{"compound": "Ca3CdO4", "space_group": "P4/mmm", "method": "r2SCAN+rVV10", "net magnetic moment [μB per atom]": 0.00}
{"compound": "LuCoC", "space_group": "P42/mmc", "method": "r2SCAN meta-GGA", "formation energy [eV per atom]": -0.39}